Calculated properties

crystal & symmetry & case & theory & remark & result \\
\hline
α-cristobalite SiO2(101) with 4.9 single silanols per nm² & - & etch step (*O)3SiF + CH2F2(g) → (*O)2SiF2 + *OCH2F (CH2F2 breaking the Si-O back bond), 1.63 nm² cell & ωB97M-V//r2SCAN+rVV10 with a CCSD(T) cluster correction & r2SCAN+rVV10 missed its lab check on barriers & activation barrier relative to the adsorbed state 2.91 eV; transition state energy with respect to the separated reactants 2.53 eV; barrier height for the reverse reaction 2.32 eV \\
amorphous HfO2 with 6.7×10¹⁴ OH/cm² & - & tricarbonyl(1,3-cyclohexadiene)ruthenium adsorbed, 1.19 nm² slab cell, gas phase at 10 Pa & transition-state theory on ωB97M-V//r2SCAN+rVV10 & not checked against measurements; one patch of a glass that a learned potential made & log10 of the equilibrium fractional coverage of the molecular (non-dissociated) precursor state at 250 °C, ignoring its reactions -4.0 \\
CH3NC(CH3)NCH2 adsorbed on Al-terminated θ-CuAl2(001) & - & - & RPBE//rev-vdW-DF2 & the same calculation in rev-vdW-DF2 missed its lab check on binding energies & harmonic Gibbs free energy of adsorption at 10 Pa and 200 °C -0.79 eV; harmonic Gibbs free energy of adsorption at 10 Pa and 300 °C -0.48 eV; harmonic Gibbs free energy of adsorption at 10 Pa and 400 °C -0.18 eV \\
a-In–Ga–Zn–O with cation ratio In:Ga:Zn = 1:2:1 & - & O atom (bonded to 3 Ga; 3.82 Å from the defect) at interstitial H (charge -1; as a hydroxyl; nearest metals Ga at 2.4 Å, Zn at 2.5 Å, Zn at 2.5 Å, In at 2.6 Å and Ga at 2.8 Å) & LAK on r2SCAN geometries & such values missed their lab check; a learned potential made the glass; metals trap two of the electrons, and in HSE06 such forms are almost never as stable as charge +1 & C_Q (e²qQ/h) of ¹⁷O 4.76 MHz \\
bare (110)-oriented molybdenum surface & - & O atom (bonded to 3 Mo of the surface) of reacted CO2 (split into O (on Mo) and CO (on Mo)), adsorbate coverage of 0.89 per nm² & r2SCAN ΔSCF on r2SCAN+rVV10 geometries & not checked against measurements; other products may be lower & O 1s binding energy shift relative to O bonded to C in gas-phase CO2 (work function of the adsorbate-free surface added) -6.54 eV; O 1s XPS shift due to initial-state effects, relative to C-bound O in CO2 vapor, after adding the work function of the surface without adsorbate -1.07 eV; final-state effect on the O 1s core-electron binding energy shift from O bonded to C in gaseous CO2, with energy scales aligned by adding the adsorbate-free surface's work function -5.47 eV \\
solution-phase reaction CH3COOH + SiF3(NHSiH3) → SiF3(OC(O)(CH3)) + SiH3(NH2) (solvent: water) & - & 1 mol dm⁻³ in pure water, undissociated forms, no explicit solvent & ωB97M-V/C-PCM//B3LYP-D4 & checked against only a few measurements & G(products) − G(reactants) at 25 °C 3.9 kJ/mol \\
a-In–Ga–Zn–O with cation ratio In:Ga:Zn = 1:1:2 & - & O atom (bonded to 1 In, 1 Ga and 1 Zn; 2.68 Å from the defect) at an O vacancy holding one H (charge +1; as H on metal; the missing O was bonded to 2 Ga and 1 Zn; nearest metals Ga at 1.8 Å, Ga at 2.1 Å, Ga at 3.2 Å, Zn at 3.4 Å and Zn at 3.4 Å) & r²SCAN & not checked against measurements; a learned potential made the glass; includes a lasting rearrangement of the glass; without the cell's charged background, about 0.2 eV higher per unit of positive charge; with the core hole its sign may differ & O 1s binding energy shift in the initial-state approximation, relative to the O mean in the pristine film 0.16 eV; change in the atom's initial-state O 1s binding energy on introducing the defect 0.06 eV \\
InGaZnO4 & P2/m & Mg on Zn's site next to a vacancy of O, with its cations ordered, on the O site with 3 In + 1 Zn neighbours at a mean 2.12 Å, net spin 0 μB at charge +2 and 1 μB at charge +1 & HSE06 & one charge is never the lowest (negative U); the pair isn't bound at some charges & (2+/+) CTL above the VBM 2.62 eV; (2+/+) CTL below the CBM 0.40 eV \\
wurtzite GaN & - & Hg_Ga center, net magnetization 1 μB (q = 0), 0 μB (q = -1) & DD-r2SCAN & such values missed their lab check & PL band width W(0 K) for electron capture by the 0 state 0.36 eV; photoluminescence linewidth at 0 K for recombination of a valence-band hole with the defect in charge state -1 0.31 eV \\
amorphous In-Zn oxide (In:Zn = 5:1) & - & O atom (bonded to 3 In; 3.16 Å from the defect) at an O vacancy (charge 0; the missing O was bonded to 3 In; nearest metals In at 1.9 Å, In at 2.5 Å, In at 2.5 Å, In at 3.1 Å and In at 3.3 Å) & LAK on r2SCAN geometries & such values missed their lab check; a learned potential made the glass; it may ionize in a larger cell & C_Q (e²qQ/h) of ¹⁷O 3.68 MHz \\
O vacancy near the amorphous HfO2/amorphous InGaZnO4 interface & - & 0.1 Å from interface 2 in a-InGaZnO4, coordinated by 2 Hf, 1 In and 1 Zn, E_F at the a-InGaZnO4 VBM, chemical potential referenced to O2 molecules & HSE06 & one site in one model; not checked against measurements & formation energy (q = 0) 5.18 eV \\
two-atom system of uncharged Ti and Ta in free space & - & Φ = V/V_C, with V_C the bare-nucleus Coulomb repulsion, lowest electronic state found & scalar-relativistic r2SCAN & not checked against measurements; r2SCAN's free Ti atom has a configuration that isn't the lowest in CCSD(T); lacks spin-orbit coupling, which matters here & Coulomb screening function at an internuclear distance of 1.6 Å 0.000151; Coulomb screening function at an internuclear distance of 1.8 Å -0.000132; Coulomb screening function at an internuclear distance of 2 Å -0.000219 \\